Calculated properties

Task: estimate the SevenNet-0+D3(BJ) (machine-learned potential) result for trigonal Hf₂N₂Se (space group P3̄m1, no. 164).
Answer: formation energy -1.82 eV/atom